dititanium nitride on gallium nitride (000-1) / r2SCAN with HSE06 band edges (remark: this method failed its lab check) / E_c − E_F at the interface: 1.09 eV / E_F − E_v at the interface: 2.07 eV
Re(0001) on GaN(11−20) (wurtzite structure) / r2SCAN+rVV10 with HSE06 band edges / E_c − E_F at the interface: 1.04 eV [lab value: Re on GaN: Schottky barrier for electrons = 1.06 eV (n-type, chemically cleaned, air-exposed, C-V)]
amorphous Al0.9Zn0.1O1.24N0.14 on 4H-SiC / r2SCAN with hybrid band edges (remark: a learned potential made the glass; this method failed a lab check: barrier for electrons) / ΔE_c (Al0.9Zn0.1O1.24N0.14 relative to 4H-SiC): 0.746 eV
PtSb on AlGaN2(0001) / r2SCAN with HSE06 band edges (remark: this method failed its lab check) / E_c − E_F at the interface: 1.60 eV / E_F − E_v at the interface: 2.58 eV
Rh(001) on YAlO3(100) (orthorhombic perovskite structure) / r2SCAN+rVV10 with HSE06 band edges / E_c − E_F at the interface: 3.71 eV
rhodium(111)/La-terminated lanthanum oxyorthosilicate (010) / r2SCAN+rVV10 with HSE06 band edges / E_c − E_F at the interface: 2.85 eV
P63/mcm Ta5N6(10-10) on Ia-3 In2O3(100) / r2SCAN+rVV10 with HSE06 band edges (remark: this method failed a lab check: a barrier's change between two metals on one substrate) / E_c − E_F at the interface: -0.40 eV / E_F − E_v at the interface: 3.01 eV
Ge in place of Si at the interface of WSi2(110) on Si(111), 1.95×10¹⁴ per cm² / HSE (remark: an idealized interface; the same calculation in r2SCAN failed its lab check) / n-type Schottky barrier Φ_Bn: 0.43 eV / φ_B,p: 0.73 eV
tantalum nitride (100)/1L tungsten disulfide contact / r2SCAN+rVV10 with HSE06 band edges (remark: this method failed a lab check: a barrier's change between two contacts, against spectra) / E_c − E_F at the interface: 0.365 eV / E_F − E_v at the interface: 1.702 eV
Pd(111) on LiCl(110) (rock salt structure) / r2SCAN+rVV10 with HSE06 band edges / E_c − E_F at the interface: 4.32 eV
ErPt2 on CdZnTe2(110) / r2SCAN with HSE06 band edges (remark: this method failed its lab check; 4f levels left out) / E_c − E_F at the interface: 0.50 eV / E_F − E_v at the interface: 0.97 eV
CaGe on gallium nitride (0001) / r2SCAN with HSE06 band edges (remark: this method failed its lab check) / E_c − E_F at the interface: 0.86 eV / E_F − E_v at the interface: 2.29 eV
TiNi3 on silicon(111) / r2SCAN with HSE06 band edges (remark: this method failed its lab check) / E_c − E_F at the interface: 0.56 eV / E_F − E_v at the interface: 0.56 eV
Pm-3m TiRe(100) on Fm-3m CoO(100) / r2SCAN+rVV10 with HSE06 band edges (remark: this method failed a lab check: a barrier's change between two metals on one substrate) / E_c − E_F at the interface: 2.07 eV / E_F − E_v at the interface: 1.54 eV
monoclinic gallium oxide (100) with a protactinium(110) overlayer / r2SCAN+rVV10 with HSE06 band edges (remark: this method failed a lab check: a barrier's change between two metals on one substrate) / E_c − E_F at the interface: -0.03 eV / E_F − E_v at the interface: 4.20 eV
yttrium(0001)/lithium niobate (11−20) / r2SCAN+rVV10 with HSE06 band edges (remark: the interface didn't stay intact) / E_c − E_F at the interface: 0.46 eV
aluminum antimonide (110) with a Ni5Ge3(100) overlayer / r2SCAN+rVV10 with HSE06 band edges (remark: this method failed a lab check: a barrier's change between two metals on one substrate) / E_c − E_F at the interface: 0.89 eV / E_F − E_v at the interface: 0.66 eV
Pm-3m Cu3Au(111) on P63/mmc Sc2O2S(0001) / r2SCAN+rVV10 with HSE06 band edges (remark: this method failed a lab check: a barrier's change between two metals on one substrate) / E_c − E_F at the interface: 1.16 eV / E_F − E_v at the interface: 2.09 eV
barium hexafluorogermanate (11-20) with a ScPt(111) overlayer / r2SCAN+rVV10 with HSE06 band edges (remark: this method failed a lab check: a barrier's change between two metals on one substrate) / E_c − E_F at the interface: 2.04 eV / E_F − E_v at the interface: 6.52 eV
hafnium on gallium nitride (000-1) / r2SCAN with HSE06 band edges (remark: this method failed its lab check) / E_c − E_F at the interface: 0.18 eV / E_F − E_v at the interface: 2.97 eV
ruthenium dioxide on silicon(110) / r2SCAN with HSE06 band edges (remark: this method failed its lab check) / E_c − E_F at the interface: -0.08 eV / E_F − E_v at the interface: 1.20 eV
aluminum antimonide (100) with a TiAlN2(001) [rock salt (100)] overlayer / r2SCAN+rVV10 with HSE06 band edges (remark: this method failed a lab check: a barrier's change between two metals on one substrate) / E_c − E_F at the interface: 0.62 eV / E_F − E_v at the interface: 0.93 eV
P-3m1 Co2AlSi2(01-11) on P-4m2 InGaP2(100) [zincblende (110)] / r2SCAN+rVV10 with HSE06 band edges (remark: this method failed a lab check: a barrier's change between two metals on one substrate) / E_c − E_F at the interface: 1.08 eV / E_F − E_v at the interface: 0.70 eV
rhombohedral barium titanate (11-20) with a Ti3B4(001) overlayer / r2SCAN+rVV10 with HSE06 band edges (remark: this method failed a lab check: a barrier's change between two metals on one substrate) / E_c − E_F at the interface: 0.30 eV / E_F − E_v at the interface: 3.37 eV
titanium digermanide on cadmium selenide (000-1) / r2SCAN with HSE06 band edges (remark: this method failed a lab check: a barrier's change between two contacts on one III–V crystal; this method failed a lab check: a barrier's change between two nitrides or other such compounds on Si or Ge) / E_c − E_F at the interface: 0.31 eV / E_F − E_v at the interface: 1.10 eV
ditantalum boride on boron phosphide (001) / r2SCAN with HSE06 band edges (remark: this method failed its lab check) / E_c − E_F at the interface: 1.02 eV / E_F − E_v at the interface: 0.93 eV
cadmium telluride (110) with a titanium disilicide (001) (Cmcm) overlayer / r2SCAN+rVV10 with HSE06 band edges (remark: this method failed a lab check: a barrier's change between two metals on one substrate) / E_c − E_F at the interface: 0.18 eV / E_F − E_v at the interface: 1.11 eV
MgEr on aluminum nitride (10-10) / r2SCAN with HSE06 band edges (remark: this method failed its lab check; 4f levels left out) / E_c − E_F at the interface: 2.58 eV / E_F − E_v at the interface: 3.03 eV
R-3m PtCoO2(0001) on Fm-3m CaF2(111) / r2SCAN+rVV10 with HSE06 band edges (remark: this method failed a lab check: a barrier's change between two metals on one substrate) / E_c − E_F at the interface: 3.23 eV / E_F − E_v at the interface: 6.26 eV
P4/mmm PdHg(101) on Fm-3m HfO2(111) / r2SCAN+rVV10 with HSE06 band edges (remark: this method failed a lab check: a barrier's change between two metals on one substrate) / E_c − E_F at the interface: 1.71 eV / E_F − E_v at the interface: 3.72 eV
Ti2Pd on InGaAs2(001) / r2SCAN with HSE06 band edges (remark: this method failed its lab check) / E_c − E_F at the interface: -0.23 eV / E_F − E_v at the interface: 0.75 eV
AlGa3N4(010) [wurtzite (11-20)] with a titanium aluminide (101) overlayer / r2SCAN+rVV10 with HSE06 band edges (remark: this method failed a lab check: a barrier's change between two metals on one substrate) / E_c − E_F at the interface: 1.40 eV / E_F − E_v at the interface: 2.33 eV